{"formula": "Hf₃Ni₄Ge₂Si₂", "sg": "Immm, no. 71", "xc": "GAM", "density of states within about 0.4 eV of the Fermi level [states/eV per atom]": 0.410}
{"formula": "As₄Se₃", "sg": "R-3m, no. 166", "case": "S_Se (6-fold site), 1 in every 21 substituted", "xc": "optPBE-vdW", "theoretical gap between filled and empty levels [eV]": 0.000}
{"formula": "InAl₄P₅", "sg": "I-4, no. 82", "case": "(100)-oriented surface, t_film = 8.8 Å", "xc": "PBEsol", "ionization potential [eV]": 5.57}
{"formula": "HfTiSnS₆", "sg": "Cm, no. 8", "case": "isolated sheet, 2-layer", "xc": "HISS", "theoretical band gap [eV]": 1.87}
{"formula": "BaNiF₆", "case": "(11-20)-oriented slab, roughly 11 Å in thickness, outermost F sites occupied by Cl", "xc": "PBEsol", "density of states within about 0.2 eV of the Fermi level [states/eV per atom]": 0.322, "spin polarisation near the Fermi level [%]": 75.56, "largest spin moment on one atom [μB]": 0.840}
{"formula": "TiMoSiGe", "sg": "Pmm2, no. 25", "xc": "LDA", "density of states within about 0.4 eV of the Fermi level [states/eV per atom]": 0.663}
{"formula": "Al₂Ga₂TeSeS₂", "sg": "Cm, no. 8", "xc": "rev-vdW-DF2", "formation energy [eV/atom]": -0.66}
{"formula": "RhSbS3", "sg": "P21/m", "case": "sheet, 3 layers", "xc": "HSE06+D3(BJ)", "theoretical smallest direct gap [eV]": 1.209}
{"formula": "YAuO₂", "sg": "P6₃/mmc, no. 194", "case": "La_Y, 1 in every 8 substituted", "xc": "PBEsol", "theoretical widest gap near the Fermi level [eV]": 2.531, "theoretical gap between filled and empty levels [eV]": 2.531}
{"formula": "Ag₃BiSe₄", "sg": "C2/m, no. 12", "case": "Sb_Se (next to 4 Ag and 2 Bi), 1 in every 16 substituted", "xc": "vdW-DF-cx", "remark": "doubtful: it includes the strain energy of another functional's geometry", "substitution energy [eV]": 0.73}
{"formula": "LuCuIn", "sg": "P-62m, no. 189", "case": "(10-10)-oriented surface, t_film = 12.6 Å", "xc": "r2SCAN", "theoretical band gap [eV]": 0.00}
{"formula": "Rh8Pd", "sg": "I4/mmm", "case": "(100) surface, 8.0 Å film", "xc": "rVV10", "theoretical band gap [eV]": 0.00}